Simulation summary

With r2SCAN, we obtain for orthorhombic Mg2P3Sb [Cmc2_1] an enthalpy of formation of -0.33 eV atom⁻¹.